tetragonal AlTiN2 [I4_1/amd], H(i) diffusion, without tunneling correction, fastest direction, parallel to the (001) plane by RPBE + harmonic transition-state theory on rescaled r2SCAN geometries and vibrations (remark: not checked against measurements; most of the impurity would be trapped at vacancies, so a measured diffusivity would be lower) => log₁₀[D(100 °C)/(m² s⁻¹)] -9.9, log₁₀[D(400 °C)/(m² s⁻¹)] -8.5, log₁₀[D(800 °C)/(m² s⁻¹)] -7.8, diffusion Ea (local Arrhenius slope, 400 °C) 0.24 eV, common logarithm of the diffusion frequency factor D₀ in m²/s at 400 °C -6.7
Si dangling bond backed by two C and one N near the nitrided SiO2/4H-SiC(11-20) interface, 0.6 Å into the 4H-SiC from interface 1, total charge 0, reaction: Si-H → bare Si + H on a nearby anion by r2SCAN + transition-state theory with a kT/h prefactor (remark: one path at one site in one model; the same calculation in HSE06 missed its lab check) => log10(kf/s⁻¹) with zero-point energy correction at 125 °C -22.2, log10(kf/s⁻¹) with zero-point energy correction at 400 °C -7.6
α-cristobalite SiO2(101) with 4.9 NH2 per nm², band of the antisymmetric deformation of CH3 bonded to C (mixed with the scissor of CH2 bonded to C and N; antisymmetric deformation of CH3 bonded to N; 7 modes per cell) at the reacting site after the step N-H* + Hf(NEtMe)4 → N-Hf(NEtMe)3* + HNEtMe, 1.6 nm² cell by DFT (PBEsol) (remark: not checked against measurements; one of several forms of this termination; the product may have lower forms; rough, from few k-points) => integrated IR absorption intensity per cell, summed over both in-plane polarisations 31 km/mol
amorphous InGaZnO4 (cooled at 3 K/ps), O atom (bonded to 1 Ga and 3 Zn; 3.45 Å from the defect) at an O vacancy holding two H (charge +2; as one H on metal and a hydroxyl; the missing O was bonded to 2 In and 1 Zn; nearest metals In at 2.1 Å, Zn at 2.1 Å, In at 2.2 Å, Ga at 2.9 Å and Zn at 3.4 Å) by LAK on r2SCAN geometries (remark: such values missed their lab check; a learned potential made the glass) => C_Q (e²qQ/h) of ¹⁷O 3.53 MHz
gas-phase reaction AlMe3 + NH3 → AlMe2(NH2) + CH4 by ωB97M-V//PBE0-D3(BJ) (remark: not checked against measurements) => ΔH(298 K) of reaction -101.3 kJ/mol, Gibbs energy change on reaction at 298 K and 1 bar -96 kJ/mol, Gibbs energy change on reaction at 500 K and 1 bar -93 kJ/mol, Gibbs energy change on reaction at 700 K and 1 bar -91 kJ/mol
polar orthorhombic HfO2 whose cation sites are 12.5% Al and 6.25% Ce, with 3.12% of the O sites vacant to compensate, cell relaxed to zero stress, single Hf26Al4Ce2O62 SQS, lowest-energy polarization inversion path found with no imposed uniformity, 32 f.u. by HSE06 on r2SCAN+rVV10 geometries => theoretical VBM–CBM gap (at the transition state) 3.6 eV
polar orthorhombic (Pca21) ZrO2 with Se on 1.56% of the anion sites, zero external stress, Zr32O63Se periodic cell, one domain, index 1 for the long axis and 3 for the polar axis, pointing along P relative to fluorite by r2SCAN+rVV10 (remark: not checked against measurements) => e33 -1.68 C/m2, e31 -1.68 C/m2, e32 -1.94 C/m2, e15 -0.27 C/m2, e24 0.75 C/m2
the reaction cyclo[C(CCH2)CHCHCHCH]* → cyclo[C(CCH2)CCHCHCH]* + H* on Ru/Si-terminated CsCl-type RuSi(110) by harmonic transition-state theory on optB88-vdW//rev-vdW-DF2 (remark: the same calculation in rev-vdW-DF2 missed its lab check on barriers; the barrier may be too low, as DFT didn't follow the whole path) => log10(kf/s⁻¹) at 200 °C 5.4, log10(kf/s⁻¹) at 300 °C 6.9, log10(kf/s⁻¹) at 400 °C 8.0, log10 of the reverse rate constant in s⁻¹ at 300 °C, per site at unit coverages 3.8, common logarithm of the reaction probability per molecule striking the surface from the gas at 300 °C 0.0
amorphous Ga-Zn oxide (Ga:Zn = 2:1), Ga atom (neighbours O at 1.85, 1.88, 1.89 and 1.96 Å; H at 1.88 and 2.13 Å; nearest metal Ga at 2.98 Å; 1.88 Å from the defect) at an O vacancy holding two H (charge +1; as two H on metals; the missing O was bonded to 2 Ga and 1 Zn; nearest metals Zn at 1.8 Å, Ga at 1.9 Å, Ga at 2.2 Å, Ga at 3.0 Å and Ga at 3.3 Å) by r2SCAN meta-GGA (remark: a learned potential made the glass; the structure isn't a minimum in HSE06; this form is never the stable one in HSE06) => l = 0 component of the spin population in the atom's PAW augmentation sphere -0.003 electrons, p spin population ρp inside the atom's PAW sphere 0.002 electrons, net spin of d character in the atom's projector augmented-wave sphere 0.012 electrons
wurtzite aluminum nitride, point defect As(Al), q = -2, As relaxed off-site, no electron–phonon scattering, defect density 1e20 cm⁻³, T = 300 K, relaxation time approximation by r2SCAN + T-matrix and Boltzmann transport (remark: this method missed its lab check on dopants that give free carriers; the defect's scattering is probably a little low) => phonon frequency at 50% thermal conductivity accumulation 3.7 THz, mean free path below which phonons carry 50% of the heat 62 nm
2H-WS2 [P63/mmc], Cl on S's site next to interstitial H, 2H polytype, at the measured lattice, charge 0, atom: Cl with 2 W at 2.54 Å and 6 S at 2.81 to 3.24 Å, part of the defect by r2SCAN meta-GGA => ground-state q_Bader(Cl) -0.51 e
gaseous SiCl(NH2)2, name: diamidochlorosilicon by r2SCAN-D4//ωB97X-D3(BJ) (remark: not checked against measurements) => vertical ionization potential 7.81 eV, adiabatic ionisation energy 6.29 eV, vertical EA 0.47 eV, adiabatic electron affinity 1.34 eV, anion VDE 2.54 eV
zinc-blende SiGe, point defect V(Si), chemically ordered alloy, total spin moment of 3 μ_B in the -1 charge state and 2 μ_B in the -2 charge state by HSE06 + one-dimensional multiphonon theory (remark: the spin is unsure; such values missed their lab check badly, and real capture can be far faster) => σn(T = 300 K) for direct multiphonon capture of an electron at a defect of charge -1 3.3e-17 cm², σn(T = 150 K) for direct multiphonon capture of an electron at a defect of charge -1 2e-18 cm², σn(T = 450 K) for direct multiphonon capture of an electron at a defect of charge -1 1.2e-16 cm², electron capture coefficient Cn at room temperature by direct multiphonon capture, initial charge state -1 6.7e-10 cm³/s, Eσ for electron capture near 300 K, initial charge state q = -1 0.09 eV
beta-silicon nitride, point defect Mn(Si), charge 0, spin 3/2, about Cs symmetry, nucleus: N with 2 Si at 1.69 to 1.72 Å and 1 Mn at 1.85 Å, 1.85 Å from the atom with the most spin, mean of 2 alike by r2SCAN on HSE06 geometries (remark: in a test radical the isotropic part was over 25% off the all-electron value) => ¹⁴N isotropic hyperfine coupling constant 3.25 MHz, ¹⁴N anisotropic hyperfine constant b (A∥ = a + 2b) 0.87 MHz
amorphous multicomponent oxide with In, Ga and Zn cations in a mole ratio of 1:3:6, O atom (bonded to 2 Ga and 2 Zn; 3.70 Å from the defect) at interstitial H (charge -1; as a hydroxyl; nearest metals Zn at 2.4 Å, Ga at 2.4 Å, Zn at 2.6 Å, Ga at 2.9 Å and Zn at 3.2 Å) by r2SCAN meta-GGA (remark: such values missed their lab check; a learned potential made the glass; it may ionize in a larger cell; metals trap two of the electrons, and in HSE06 such forms are almost never as stable as charge +1; the sign means little, as η is near 1) => C_Q (e²qQ/h) of ¹⁷O -2.50 MHz, quadrupole asymmetry parameter η 0.92
anatase polymorph of TiO2 with 1 Sc and 1 Sb incorporated substitutionally at Ti sites for every 8 formula units, most stable configuration found, fully relaxed cell, Cm symmetry, parent anatase axes a ≤ b by PBEsol on r2SCAN+rVV10 geometries (remark: this method missed its lab check) => ε∞ along a 6.05, high-frequency dielectric constant along b 5.95, electronic (ion-clamped) permittivity along c 5.61
ligand redistribution InF3(g) + Al(CH3)3(g) → In(CH3)F2(g) + Al(CH3)2F(g) by collision theory for hard spheres 5 Å across (remark: not checked against measurements; no saddle was found, and the real rate may be far lower; the pair may be trapped as a complex) => log10 of an upper limit on the rate constant (cm³ molecule⁻¹ s⁻¹) at 100 °C in the high-pressure limit -9.5, log10 of an upper limit on the rate constant (cm³ molecule⁻¹ s⁻¹) at 200 °C in the high-pressure limit -9.5, log10 of an upper limit on the rate constant (cm³ molecule⁻¹ s⁻¹) at 300 °C in the high-pressure limit -9.4, log10 of an upper limit on the rate constant (cm³ molecule⁻¹ s⁻¹) at 400 °C in the high-pressure limit -9.4
Si(100)-(2×1) passivated with one Cl per dimer atom (two per dimer), etch step (*Si)SiCl3 → *SiCl + SiCl2(g) (SiCl2 leaving; once the site has reacted with 2 Cl2; Ge in place of one of the site's Si neighbours), surface unit cell of 1.18 nm² by rev-vdW-DF2//r2SCAN+rVV10 (remark: not checked against measurements; includes the strain of a crowded layer) => ΔE_rxn (separated products, best site found) 0.53 eV, energy of reaction to the adsorbed products, desorption energy not included 0.43 eV
Ta(NH2)Br* → Ta(NH2)* + Br* on the N-terminated ε-TaN(10-11) surface by optB88-vdW//rev-vdW-DF2 (remark: the same calculation in rev-vdW-DF2 missed its lab check) => ETS − EIS, with the adsorbed reactant as initial state 0.61 eV
In- and Nb-codoped o-HfO2 (Pca2₁), In at 6.25% and Nb at 6.25% of the cation sublattice, cell and ions relaxed to zero stress, single Hf28In2Nb2O64 SQS cell, single-domain state, 1 along the long axis, 3 along P measured from the fluorite phase by HSE06 hybrid DFT (remark: not checked against measurements) => elastic tensor component C11 340 GPa, elastic tensor component C22 410 GPa, elastic tensor component C33 402 GPa, elastic tensor component C23 131 GPa, elastic tensor component C13 93 GPa, elastic tensor component C12 132 GPa
SiH2OH adsorbed on Ru(0001) by rev-vdW-DF2 (remark: a bond is so stretched that an adsorbate may be little more than its pieces; some starts fell apart, so it may be short-lived) => shortest interfacial Si–Ru bond, adsorbate Si to surface Ru 2.34 Å, shortest interfacial H–Ru bond, adsorbate H to surface Ru 1.67 Å, d(O–H) in the adsorbate 0.97 Å, d(O–Si) in the adsorbate 1.64 Å, d(Si–H) in the adsorbate 1.84 Å
cubic scandium trialuminide [Pm-3m], free-standing [110] nanowire (d = 1.55 nm), 64 atoms per unit cell, composition Al48Sc16 by PBEsol on rescaled r2SCAN geometries => electronic density of states at the Fermi energy, N(EF) 0.489 states/(eV atom)
4H-SiC(0001) with each outermost Si capped by one OH, surface O atom (bonded to H and Si, and to Hf of the adsorbate; donating an H bond to O; level with the adsorbate-free surface's top heavy atom; one of 3 alike) beside intact adsorbed HfF4, surface concentration Γ = 1.02 nm⁻² by PBEsol ΔSCF on r2SCAN+rVV10 geometries (remark: its lab check passed, but had no case like this; an idealized termination) => O 1s binding energy (referenced to the vacuum level of the adsorbate-free surface, calibrated to one measured line) 537.39 eV
gas-phase reaction Ge(NMe2)2(OiPr)2 → Ge(NMe2)(OiPr)2 + NMe2 by a collision-limit estimate on ωB97M(2)//PBE0-D3(BJ) (remark: not checked against measurements) => log10 of an upper bound on the high-pressure rate constant in s⁻¹ at 200 °C -14.8, log10 of an upper bound on the high-pressure rate constant in s⁻¹ at 300 °C -8.6, log10 of an upper bound on the high-pressure rate constant in s⁻¹ at 400 °C -4.3
aqueous-phase Si–H scission of SiF3-H by the OH⁻ ion, microsolvated by 3 extra waters, 1 mol/L etchant, associative route by r2SCAN-D4/SMD//B3LYP-D4 (remark: this method missed its lab check; no saddle was found, so a constrained structure stands in for it) => first transition-state free energy with respect to infinitely separated reactants (silicon–oxygen bond formation and hydrogen transfer, 25 °C) 29.7 kJ/mol
rock salt AlN with Zn on 18.8% of the cation sites and compensating vacancies on 6.25% of the N sites, stress-free, one quasi-random Al39Zn9N45 cell by HSE06 on r2SCAN+rVV10 geometries (remark: the same calculation in r2SCAN+rVV10 missed its lab check) => relative energy (wurtzite phase = 0) 302.6 meV per formula unit
adsorbed TiI4 on unpassivated Ge(100) with a p(2×2) buckled-dimer reconstruction, molecular adsorbate, areal density 0.78 nm⁻² by r2SCAN+rVV10 (remark: the gap nearly closes, so it's sensitive to the cell and method) => Q_Bader(adsorbate), net -0.08 e, VL shift upon adsorption 0.00 eV
two-atom system of uncharged Cl and La in free space, lowest state found, head-on (180° c.m. scattering), c.m. energies by scalar-relativistic Hartree-Fock (remark: not checked against measurements) => turning-point distance for a collision energy of 1 eV 1.952 Å, turning-point distance for a collision energy of 3 eV 1.875 Å, turning-point distance for a collision energy of 10 eV 1.701 Å, turning-point distance for a collision energy of 30 eV 1.460 Å, turning-point distance for a collision energy of 100 eV 1.152 Å, turning-point distance for a collision energy of 300 eV 0.860 Å
interstitial O near the interface of amorphous Al2O3 on amorphous InGa3Zn2O8, 6.4 Å into the amorphous InGa3Zn2O8 from interface 2, bonded to 1 O at charge +2, bonded to 1 Ga + 2 In + 1 Zn at charge -2, Fermi level at the VBM of amorphous InGa3Zn2O8, against O2 molecules by HISS (remark: one site in one model; the defect moves or rebonds away from this site; not checked against measurements) => formation energy of the 0 charge state 0.77 eV, formation energy of the -1 charge state 3.61 eV, formation energy of the -2 charge state 5.17 eV
gas-phase reaction Cr(mmp)3 → Cr(mmp)2 + mmp, mmp: 1-methoxy-2-methyl-2-propoxo by a collision-limit estimate on r2SCAN-D4//PBE0-D3(BJ) (remark: not checked against measurements) => log10 of an upper bound on the high-pressure rate constant in s⁻¹ at 200 °C -13.7, log10 of an upper bound on the high-pressure rate constant in s⁻¹ at 300 °C -7.5, log10 of an upper bound on the high-pressure rate constant in s⁻¹ at 400 °C -3.1
Ga2O3 in the amorphous phase, Ga atom (bonded to 4 O; 3.05 Å from the defect) at an O vacancy (charge +2; the missing O was bonded to 3 Ga; nearest metals Ga at 2.0 Å, Ga at 2.1 Å, Ga at 2.7 Å, Ga at 3.0 Å and Ga at 3.0 Å) by LAK on r2SCAN geometries (remark: such values missed their lab check; a learned potential made the glass) => ⁷¹Ga quadrupole coupling constant (C_Q) 11.7 MHz
CH3CH2CH2CH adsorbed on Si-terminated CoSi2(111) by rev-vdW-DF2 (remark: this method missed its lab check) => formation energy ΔEf with respect to gaseous CH4 and H2 2.47 eV